Crystal  Functional  Remark  Total energy with respect to the P3221 structure [meV per atom]
zinc blende mercuric sulfide  HSEsol  doubtful: it includes the strain energy of another functional's geometry  -21.37